Computed values

[DFT-HSE06] chalcopyrite AlCuS2 (I-42d), -3% biaxial strain in the (110) plane: lowest optical phonon at the zone centre (negative if imaginary) = 73.11 cm⁻¹
[DFT-r2SCAN] LaRh2P2 (lanthanum rhodium phosphide) (I4/mmm): lowest optical phonon at the zone centre (negative if imaginary) = 78.41 cm⁻¹
[DFT-r2SCAN] intermetallic Ta2Cr (P4/nmm): lowest optical phonon at the zone centre (negative if imaginary) = 59.89 cm⁻¹
[DFT-r2SCAN] Au2CrO2 (P-3m1), -1% biaxial strain in the (0001) plane: lowest optical phonon at the zone centre (negative if imaginary) = 12.75 cm⁻¹
[DFT (LDA)] ordered PbGe0.2Sn0.8 (I-4m2), at 4 GPa: lowest optical phonon at the zone centre (negative if imaginary) = 15.10 cm⁻¹
[BEEF-vdW] intermetallic NiRhAl2 (P4/mmm): lowest optical phonon at the zone centre (negative if imaginary) = 120.8 cm⁻¹
[DFT-PBEsol] Heusler AlCo2Ti (Fm-3m), +1% uniaxial strain along [110]: lowest optical phonon at the zone centre (negative if imaginary) = 219.3 cm⁻¹
[HSEsol] B33 TiNi: lowest optical phonon at the zone centre (negative if imaginary) = 166.2 cm⁻¹
[DFT-r2SCAN] Zn4SeS3F4 (P1): lowest optical phonon at the zone centre (negative if imaginary) = 32.81 cm⁻¹, mean electronic relative permittivity = 3.360, long-wavelength refractive index (mean over directions) = 1.833
[DFT-r2SCAN] TaVIr2O8 (tantalum vanadium iridium oxide) (Immm), -1% biaxial strain in the (001) plane: lowest optical phonon at the zone centre (negative if imaginary) = 71.00 cm⁻¹
[N12] ordered In0.5Ga0.5P (Cmmm): lowest optical phonon at the zone centre (negative if imaginary) = 56.25 cm⁻¹, mean electronic relative permittivity = 9.210, long-wavelength refractive index (mean over directions) = 3.035
[DFT-PBEsol] LiSn2I5 (lithium tin iodide) (C2), +2% uniaxial strain along [100]: lowest optical phonon at the zone centre (negative if imaginary) = 26.31 cm⁻¹, mean electronic relative permittivity = 8.169, long-wavelength refractive index (mean over directions) = 2.858
[PET-OMat-S (machine-learned potential)] TaNbMo2P4 (tantalum niobium molybdenum phosphide) (Amm2): lowest optical phonon at the zone centre (negative if imaginary) = 124.1 cm⁻¹
[DFT-PBEsol] MgLu3O (magnesium lutetium oxide) (Pm-3m): lowest optical phonon at the zone centre (negative if imaginary) = 98.35 cm⁻¹
[DFT (LDA)] TlBa2SbO6 (I4/m), at 12 GPa: lowest optical phonon at the zone centre (negative if imaginary) = 75.19 cm⁻¹
[DFT-r2SCAN] LiScNiSi (lithium scandium nickel silicide) (F-43m), +2.4% biaxial strain in the (001) plane, other dimensions held: lowest optical phonon at the zone centre (negative if imaginary) = 186.1 cm⁻¹